Simulation summary

We ran r2SCAN on hexagonal Cu2 Pd1 Sn2(11-20) surface (#187) (8.8 Å thick) and found that its surface energy σ is 0.75 J/m^2. When tetragonal Au1 N1 Rh1 Sr2 (#123) is calculated with r2SCAN, the elastic tensor component C33 is 292.5 GPa, the elastic tensor component C44 is 24.36 GPa, the Poisson's ratio (Voigt–Reuss–Hill average) is 0.286, the longitudinal wave speed c_L in a polycrystal is 4.093 km/s, the polycrystalline shear wave velocity is 2.240 km/s and the Debye temperature (elastic) is 265.8 K. We ran r2SCAN on Ni2BiSbAsP (P21) and found that its volume per atom is 18.0 Å^3/atom. When rhombohedral Cu1 In1 O3(11-20) surface (#160) (6.8 Å thick) is calculated with MACE-MPA-0 (machine-learned potential), the surface energy σ is 0.78 J/m^2. When a neutral In antisite on the Ba site (In_{Ba}) in tetragonal Ba1 In3 Zn1 (#107) (supercell of 25 atoms) is calculated with r2SCAN, the density of states within about 0.4 eV of the Fermi energy is 0.373 states/eV per atom. When monoclinic Pt2 S2 Se4 Sn1 (#12) is calculated with r2SCAN+D3(BJ), the E_form is -0.51 eV per atom. When a (10-10) film of Ge1 In2 La3 (≈9-Å-thick layer, indices in the ordered crystal's lattice basis) is calculated with AM05, the density of states within about 0.2 eV of the Fermi energy is 0.984 states/eV per atom. We ran PBEsol on a (100) film of IrSn4 (about 13 Å thick, with Pb for the outermost Sn) and found that its workfunction is 3.88 eV. When Pb substituting for In (Pb_{In}) (site 2 of 4) in orthorhombic Al1 Ga1 In4 Sb6 (#25) (site fraction 1/8) is calculated with HSE03, the density of states within about 0.4 eV of the Fermi energy is 0.400 states/eV per atom. When Au substituting for Ga (Au_{Ga}) in Cr2GaC MAX phase (#194) (site fraction 1/8) is calculated with HSE06, the density of states within about 0.4 eV of the Fermi energy is 0.206 states/eV per atom, the spin polarisation of the electronic states near the Fermi level is -12.20 %, the cell spin magnetic moment is 29.13 Bohr magnetons and the largest atomic spin magnetic moment is 2.062 Bohr magnetons. When a (10-10) film of In5 Ni1 Y3 (≈13-Å-thick layer, indices in the ordered crystal's lattice basis) is calculated with HSE06, the density of states within about 0.2 eV of the Fermi energy is 0.381 states/eV per atom. We ran PBEsol on tetragonal Cs4 O4 Rh1(100) surface (#87) (4.3 Å thick) (remark: not the ground state) and found that its ionisation energy is 1.79 eV. We ran r2SCAN on monoclinic Pd7 V5(110) surface (#12) (10.3 Å thick) and found that its surface energy σ is 2.26 J/m^2. We ran LDA on hexagonal Al4 Zr5 (#193) and found that its density of states within about 0.4 eV of the Fermi energy is 0.903 states/eV per atom. When Al substituting for In (Al_{In}) in tetragonal Ag1 Cd2 In1 S4 (#121) (site fraction 1/5) is calculated with HSE06, the computed maximum gap around the Fermi energy is 1.870 eV and the computed gap between the highest occupied and lowest unoccupied levels is 1.870 eV. When H substituting for O in UO2 (Fm-3m) (1 in 16) is calculated with PBEsol, the substitution energy is 4.70 eV. When MnP-type ZrTe(110) surface (10.0 Å thick) is calculated with r2SCAN+D3(BJ)-ATM+SOC, the workfunction is 3.83 eV. When Cu substituting for Ni (Cu_{Ni}) in cubic Mo1 Ni4 Pt1 (#216) (site fraction 1/16) is calculated with HSEsol, the density of states within about 0.4 eV of the Fermi energy is 0.547 states/eV per atom. We ran HSE06 on orthorhombic Ba5 P4(001) surface (#64) (16.7 Å thick) and found that its computed band gap is 1.22 eV. When In substituting for Al in Al2CS (P-4m2) (1 in 16) is calculated with PBEsol, the computed maximum gap around the Fermi energy is 0.384 eV and the computed gap between the highest occupied and lowest unoccupied levels is 0.384 eV. We ran LDA on hexagonal Cl2 I1 K1(11-20) surface (#194) (5.0 Å thick) and found that its ionisation energy is 5.90 eV. We ran LAK on a neutral missing Mg atom (v_{Mg}) (next to 1 S and 3 Se) in monoclinic Cd1 Mg1 S1 Se1 (#8) (36-atom simulation cell, with respect to the elemental phases) (remark: doubtful: it includes the strain energy of another functional's geometry) and found that its energy of formation is 5.56 eV. We ran PET-OMAD-S (machine-learned potential) on a neutral Ir-on-Y antisite in YIrSi (Pnma) (24-atom cell, from the pure elements) and found that its energy of formation is 2.17 eV. We ran HSE06 on a neutral missing Rh atom (v_{Rh}) in a sheet of Nb2 Rh1 S6 (supercell of 45 atoms) and found that its workfunction is 6.37 eV. When tetragonal Sn2 Y1 Zn1(100) surface (#129) (6.5 Å thick) is calculated with r2SCAN, the workfunction is 4.21 eV. We ran PBEsol on monoclinic Al4 Ga3 La1 O12 (#8) and found that its electron effective mass m* is 0.37 m_0. We ran HISS on α-NaVO3(110) surface (#15) (13.8 Å thick) (remark: doubtful: it includes the strain energy of another functional's geometry) and found that its surface energy σ is 0.29 J/m^2. We ran LDA on the (10-10) surface of Pt3Cu2 (P-3m1) (7.0 Å film) and found that its density of states within about 0.2 eV of the Fermi energy is 1.025 states/eV per atom. When a sheet of Ge1 Te3 Ti1 is calculated with vdW-DF2, the density of states within about 0.4 eV of the Fermi energy is 0.788 states/eV per atom, the spin polarisation of the electronic states near the Fermi level is 40.84 % and the largest atomic spin magnetic moment is 0.422 Bohr magnetons. When a neutral Ag antisite on the Te site (Ag_{Te}) in tetragonal Ag3 Pd4 Te1 (#139) (32-atom simulation cell, with respect to the elemental phases) is calculated with PBEsol, the energy of formation is 0.59 eV. When a (110) film of In1 Pt1 Zn1 (approximately 11 Å thick, with Sn on the outermost In sites) is calculated with HSE06, the density of states within about 0.2 eV of the Fermi energy is 0.343 states/eV per atom. When monoclinic Hg1 Pb2 Se1 Sn1 Te3 (#6) is calculated with PET-MAD-S 1.6 (machine-learned potential) (remark: doubtful: the cell and its end members may not have kept one structure), the alloy formation enthalpy from the P2/m parent compounds Pb2HgSnTe4 and Pb2HgSnSe4 is 1.787 meV/atom.